crystal  space group  system  theory  result
ordered Ge0.6Sn0.4SSe  No. 156  -  HSE06+D3(BJ)  calculated lowest direct bandgap 1.116 eV; m_h* (harmonic average over directions) 0.482 m₀
Zn4Au2Pt3Rh3  No. 139  -0.8% strain applied along the [001] axis  DFT (PBEsol)  lowest ω_opt(Γ) (< 0 if imaginary) 72.52 1/cm
tetragonal copper cadmium germanium selenide  -  -3.6% biaxial strain parallel to (001), zero out-of-plane strain  DFT-LDA  strain energy per atom 31.87 meV per atom; mean in-plane normal stress in the tension-positive convention -6.863 GPa
HfZrRuZn  I4/mmm  -  MS-PBEl  ΔE_f -0.5 eV/atom